DFT results

| Compound | System | Method | Remark | Thermochemical threshold energy at 0 K [eV] |
|---|---|---|---|---|
| gas-phase dissociative ionization e⁻ + BMe3(OH2) → BMe2(OH2)⁺ + CH3 + 2 e⁻ | - | ωB97M-V//ωB97X-D3(BJ) | not checked against measurements | 8.83 |
| gas-phase dissociative ionization e⁻ + MoCp2(NH2)2 → MoCp(NH2)2 + Cp⁺ + 2 e⁻ | - | B2GP-PLYP-D3(BJ)//ωB97X-D3(BJ) | not checked against measurements; a ground state's spin is unsure | 10.98 |
| gas-phase dissociative electron attachment e⁻ + 1,3-C4H6 → C2H3⁻ + C2H3 | parent molecule: 1,3-butadiene | PBE0-D3(BJ)//ωB97X-D3(BJ) | not checked against measurements | 4.35 |
| gas-phase ion-pair formation e⁻ + BMe(NEtMe) → BMe⁺ + NEtMe⁻ + e⁻ | - | B2GP-PLYP-D3(BJ)//ωB97X-D3(BJ) | not checked against measurements | 12.23 |
| the gas-phase dissociative electron attachment e⁻ + GaMeCl2 → GaMeCl⁻ + Cl | - | PBE0-D3(BJ)//ωB97X-D3(BJ) | not checked against measurements | 2.55 |
| Cl⁺ fragment ion production via e⁻ + LaCl3(NH3) → LaCl2(NH3) + Cl⁺ + 2e⁻ in the gas phase | - | B2GP-PLYP-D3(BJ)//ωB97X-D3(BJ) | not checked against measurements | 18.47 |
| dissociative electron capture by gaseous RhCl2Br to give RhClBr⁻ and atomic chlorine | - | B2GP-PLYP-D3(BJ)//ωB97X-D3(BJ) | not checked against measurements; a ground state's spin is unsure | -1.15 |
| gas-phase dissociative electron attachment e⁻ + AlMe(OAc) → Al(OAc) + CH3⁻ | - | PBE0-D3(BJ)//ωB97X-D3(BJ) | not checked against measurements | 2.04 |